Calculated properties

* monoclinic HfO2 in P21/c, Tc on Hf's site, charge +2, spin 1/2, about C1 symmetry, nucleus: Hf with 7 O at 2.02 to 2.27 Å, 3.32 Å from the atom with the most spin: HSE (remark: hardly checked against measurements for such a metal; the isotropic part lacks core polarization) ¹⁷⁷Hf principal hyperfine coupling constant (smallest in magnitude) 7.24 MHz, ¹⁷⁷Hf principal hyperfine coupling constant (middle by magnitude) 7.62 MHz, hafnium-177 hyperfine interaction tensor eigenvalue farthest from zero 9.62 MHz
* HfZrO₄ in Pc, no. 7, Sb(Hf) center, net spin 0 μB at charge -3 and 1 μB at charge -4, in a metastable form at charge -4: r²SCAN (remark: one charge is never the lowest (negative U); the same atoms are lower as another defect; one charge would lose its carrier to a band; the host also self-traps holes; such values missed their lab check) full width at half maximum of the emission band at 0 K for hole capture at charge -4 0.51 eV
* AlN(101̄0) with 1 ML OH atop surface Al and 1 ML H atop surface N (one per site), band of the bend of NH bonded to three Al (the lower in wavenumber of 2 such; 3 modes per cell) at the reacting site before the step O-H* + MoO2Cl2 → O-MoO2Cl* + HCl, 0.9 nm² cell: rev-vdW-DF2 (remark: not checked against measurements) IR band intensity per simulation cell (electric field along the surface normal) 3.4 km/mol
* a shorted capacitor of wurtzite Zn0.67Mg0.33O (0001) between Al-ended RhAl(001) electrodes, 8 cation planes thick, ordered alloy with zigzag chains of the rarer cation, CsCl-type RhAl strained to fit the film, single domain: PBEsol on r2SCAN+rVV10 geometries (remark: not checked against measurements; the electrode is strained by up to 5.8%; an interface reacted; a band edge is near the Fermi level in r2SCAN+rVV10, so carriers may spill into the film) electric field in the film perpendicular to the interfaces (positive in the polarisation direction) 2.9 MV/cm
* C diffusion along the Σ11 (113)[1-10] symmetric tilt grain boundary in fcc Ag: r²SCAN (remark: this method missed its lab check) segregation energy from the Ag lattice interior, most stable bulk site as reference (negative = stable segregation) -0.31 eV
* TiSi₂(C54)(001), rearranged from the bare surface, at 0.6 adsorbed F per nm², removal of one surface atom as Ti(g), 1.57 nm² cell: rev-vdW-DF2//r2SCAN+rVV10 (remark: not checked against measurements; a rebuilt layer, which a real surface needn't reach; an upper bound) energy of removal at the most favourable site found, using surface ligands where any are needed 7.19 eV
* α-cristobalite SiO₂(101) surface with 4.9 single silanol groups per nm², band of the O-H stretch of weakly hydrogen-bonded OH bonded to Si (2 modes per cell) at the reacting site before the step O-SiMe3* + [AlMe2(OiPr)]2 → O-Al2Me3(OiPr)2* + SiMe4 (earlier: SiMe3(NMe2) binds at O-H and loses NMe2 as HNMe2), 1.6 nm² cell: r2SCAN+rVV10 (remark: such values missed their lab check in r2SCAN+rVV10; rough for a hydrogen-bonded group) fundamental frequency in the Morse oscillator model 3555 cm⁻¹
* a-InGaZnO (In:Ga:Zn = 3:2:1), O atom (bonded to 2 In and 1 Ga; 2.48 Å from the defect) at interstitial H (charge -1; as a hydroxyl; nearest metals Ga at 2.4 Å, Ga at 2.5 Å, Zn at 2.5 Å, In at 2.7 Å and In at 2.7 Å): LAK on r2SCAN geometries (remark: such values missed their lab check; a learned potential made the glass; it may ionize in a larger cell; metals trap two of the electrons, and in HSE06 such forms are almost never as stable as charge +1) ¹⁷O C_Q 4.11 MHz
* Si-O bond-breaking step in wet etching of a silylated oxide or low-k film by aqueous OH⁻ (cluster model Si(CH₂CH₂CF₃)(CH₃)₂-OSiH₃), 3 further explicit waters, etchant at 1 mol/L, associative path: r2SCAN-D4/SMD//B3LYP-D4 (remark: this method missed its lab check) ΔG‡ at 25 °C (maximum rise in G from the reactants or any prior minimum) 70.9 kJ/mol, log10(k_Eyring/s⁻¹) per bond at 25 °C with 1 mol/L etchant 0.4
* La-for-Mo substitution in a freestanding 2H-phase MoTe₂ monolayer: HSE (remark: not checked against measurements) formation energy when neutral (from double-hcp La and bcc Mo) 0.02 eV
* aqueous cleavage of the Si-N bond of Si(OPO(OH)2)(OH)2-NHSiH3 (a cluster model of nitride in phosphoric acid) by HO2⁻ (keeping its O-O bond), 3 further explicit waters, etchant at 1 mol/L, associative path: LC-ωPBE-D3(BJ)/SMD//B3LYP-D4 (remark: this method missed its lab check; the change with temperature is unreliable; ωB97M-V's Si-N barriers are far below those from measured etch rates) log10(k_Eyring/s⁻¹) per bond at 80 °C with 1 mol/L etchant 4.9
* c-Si, Se(Si)–Niᵢ complex, charge +2, atom: Ni with 5 Si at 2.31 to 2.42 Å and 1 Se at 2.33 Å, part of the defect: PBEsol ΔSCF on r2SCAN geometries (remark: such values missed their lab check, which had only other elements; one k-point can split like atoms by about 0.3 eV; less sure, as charge may have moved towards the hole) Ni 2p binding energy minus that of interstitial nickel in charge state 0 0.74 eV
* a-InGaZnO (In:Ga:Zn = 5:1:3), Ga atom (bonded to 5 O; 3.73 Å from the defect) at interstitial H (charge +1; as a hydroxyl; nearest metals In at 2.6 Å, In at 2.6 Å, In at 2.7 Å, In at 2.7 Å and In at 2.8 Å): r²SCAN (remark: such values missed their lab check; a learned potential made the glass; the sign means little, as η is near 1) C_Q (e²qQ/h) of ⁷¹Ga 10.0 MHz, EFG tensor asymmetry 0.91
* Ta(NtBu)(NEt2)3 adsorbed on hydroxylated wurtzite ZnO(0001), with 5.6 bridging OH per nm², coverage 0.69 per nm², intact: r2SCAN+rVV10 (remark: not checked against measurements; partly dissociated, with a bond stretched by over 18%; the slab has an unscreened polarization field; a bond of the surface opens) binding energy to the surface (negative if bound) -2.35 eV
* MgF₂ (bulk) in P42/mnm, etch reaction MgF2(s) + CF3COOH(g) → MgF(CF3COO)(g) + HF(g): HSE06-D3(BJ)//r2SCAN+rVV10 (remark: only r2SCAN+rVV10 has a lab check's verdict) overall ΔE per removed atom 3.77 eV
* Sn(OH)₃Cl + H₂O → Sn(OH)₄ + HCl (gas-phase protonolysis): CCSD(T)//ωB97X-D3(BJ) (remark: the same calculation in ωB97M-V missed its lab check on activation energies; the saddle lies below the separated products; its basis overbinds saddles with such heavy atoms, so the barrier is probably too low) activation enthalpy ΔH‡ at 298 K for the singlet pathway from isolated reactants 37.0 kJ/mol
* β-Ga2O3 in C2/m, Sr on Ga's site, charge +1, spin 1, on the Ga site with 6 O at a mean 2.00 Å, about Cs symmetry, nucleus: Sr with 7 O at 2.25 to 2.87 Å, part of the defect, 2.39 Å from the atom with the most spin: HSE (remark: a lower, rearranged state exists; the isotropic part lacks core polarization) isotropic HFC of ⁸⁷Sr -6.11 MHz, ⁸⁷Sr anisotropic hyperfine coupling b (A∥ = a + 2b) -2.44 MHz
* MoO₂I₂ + H₂O₂ → MoO₂(OOH)I + HI (gas-phase protonolysis): ωB97M-V//ωB97X-D3(BJ) quantum tunnelling correction factor at 100 °C from the Eckart model for the highest transition state 1.6, quantum tunnelling correction factor at 200 °C from the Eckart model for the highest transition state 1.3, quantum tunnelling correction factor at 300 °C from the Eckart model for the highest transition state 1.2, quantum tunnelling correction factor at 400 °C from the Eckart model for the highest transition state 1.2
* bare Ir(111), band of the Zn-C stretch of CH2 bonded to C and Zn (one mode per cell) at the reacting site before the step ZnEt* → Zn* + Et* (earlier: ZnEt2 dissociates at its bond to Et), 1.0 nm² cell: rev-vdW-DF2 (remark: such values missed their lab check in r2SCAN+rVV10) ν̃_harm 501 cm⁻¹
* amorphous In-Ga-O with In:Ga = 1:5, O atom (bonded to 3 Ga; 2.79 Å from the defect) at interstitial H (charge -1; as a hydroxyl; nearest metals Ga at 2.6 Å, Ga at 2.6 Å, Ga at 2.7 Å, Ga at 2.8 Å and Ga at 3.0 Å): LAK on r2SCAN geometries (remark: such values missed their lab check; a learned potential made the glass; metals trap two of the electrons, and in HSE06 such forms are almost never as stable as charge +1; includes a lasting rearrangement of the glass) ¹⁷O C_Q 5.71 MHz
* Ni substituting for Rh at the Σ3 (112)[1-10] symmetric tilt grain boundary in CsCl-type RhAl, one solute atom per 0.87 nm²: GGA-PBEsol (remark: not checked against measurements) minimum segregation energy over all sites, relative to a substitutional site in bulk RhAl (negative if bound) -0.38 eV
* Re(0001) surface, no adsorbates or surface termination groups, reaction SiMe3(NMe2) → SiMe3* + NMe2* (dissociative adsorption), 1.05 nm² cell: r2SCAN+rVV10 ZPE shift of the initial-state adsorption energy (before reaction) -0.02 eV, ZPE contribution to the overall reaction energy, from the separated reactants to the product -0.07 eV
* one excess La atom in hydrogenated a-SiCN at 21 at.% H, charge +1, mean over cells: r²SCAN (remark: the glass is a bond-switching model; the guest binds to a flaw of the glass in some cells) atoms-in-molecules charge of La in the pre-migration state 2.07 e, net spin moment at the start of migration 0.0 μB, distance from La to its nearest atom at the start of migration 2.33 Å, glass strain energy at the initial minimum of the migration path 2.41 eV
* Al(iPr-amd)Cl adsorbed on Al-terminated NiAl(100), iPr-amd: N,N'-diisopropylacetamidinate: optB88-vdW//rev-vdW-DF2 (remark: the same calculation in rev-vdW-DF2 missed its lab check) ΔEf (vs. Al(s), CH₄(g), NH₃(g), HCl(g), H₂(g)) 1.54 eV
* 4H-SiC, Be(Si)–Ti(Si) complex, 4H polytype, charge -1, spin 1/2, on the hexagonal site of Si and the quasi-cubic site of Si, about C1 symmetry, nucleus: Ti with 4 C at 1.95 to 2.06 Å, part of the defect, 4.42 Å from the atom with the most spin: HSE (remark: not checked against measurements) e²qQ/h of ⁴⁷Ti 22.2 MHz, asymmetry parameter of the electric-field-gradient (EFG) tensor 0.53
* Pt_Ni in NiSi(010) (Ni/Si-terminated, site depth 0.1 Å), axes b < a < c: rev-vdW-DF2 (remark: this method missed its lab check on pure metals) Pt_Ni defect formation energy (μ_Pt from solid Pt, μ_Ni from ferromagnetic bulk Ni) -0.48 eV, impurity segregation energy, E(this site) − E(same site type 5.0 Å deep) -0.31 eV
* c-In₂O₃, Oᵢ–Oᵢ complex, charge -2, C1 symmetry, local vibrational mode: the highest of 5, mainly a stretch of O-O: RPBE at r2SCAN's lattice (remark: its lab check passed, but had no case like this) vibrational wavenumber in the harmonic approximation using a cell with 80 sites and a single k point 860 cm⁻¹
* cubic diamond (C), Ge(C)–Vac(C) complex, charge +1, spin 1/2, about C2h symmetry, nucleus: C with 4 C at 1.51 to 1.55 Å, 1.51 Å from the atom with the most spin, mean of 4 alike: r2SCAN on HSE06 geometries (remark: in a test radical the isotropic part was over 25% off the all-electron value) carbon-13 contact hyperfine coupling -6.76 MHz, axial component b of the carbon-13 hyperfine tensor (A∥ = a + 2b) 1.85 MHz
* OH-terminated m-ZrO₂(1̄11) (4.5 bridging OH nm⁻²), C atom (bonded to 3 H and C; one of 3 alike) of intact adsorbed NEt3, coverage 0.75 per nm²: PBEsol ΔSCF on r2SCAN+rVV10 geometries (remark: its lab check passed, but had no case like this) C 1s binding energy (referenced to the vacuum level of the adsorbate-free surface, calibrated to one measured line) 289.99 eV
* HfO₂-on-SiO₂ dielectric stack on the (110) surface of silicon, Si atom (bonded to 4 O at 1.60 to 1.73 Å; 2.3 Å from the defect's centre; 1.1 Å into the amorphous SiO2 from the Si/SiO2 interface at the channel's lower face) at interstitial H (charge +1; 1.5 Å into the amorphous SiO2 from the Si/SiO2 interface at the channel's lower face) in a stack: HSE (remark: one small model of the interface) IAO partial charge on Si in the ground state 1.81 e
* zinc-blende GaAs, Na(Ga) center, charge -1, spin 1/2, about C3v symmetry, nucleus: As with 3 Ga at 2.44 Å and 1 Na at 2.68 Å, with the most spin: r2SCAN on HSE06 geometries integrated spin magnetization in the atom's Voronoi volume 0.490 electrons
* the reaction Ti(CH3)Cl3* + AlH3* → Ti(CH3)Cl2* + AlH3Cl* on Al-terminated Al3Ti(110): harmonic transition-state theory on optB88-vdW//rev-vdW-DF2 (remark: the same calculation in rev-vdW-DF2 missed its lab check on barriers) log10 of the forward rate constant in site⁻¹ s⁻¹ at 200 °C and unit coverages 5.5, log10 of the forward rate constant in site⁻¹ s⁻¹ at 300 °C and unit coverages 6.8, log10 of the forward rate constant in site⁻¹ s⁻¹ at 400 °C and unit coverages 7.8, log10 of the reverse rate coefficient in s⁻¹ per surface site at 300 °C, for unit coverages of the reacting species 8.4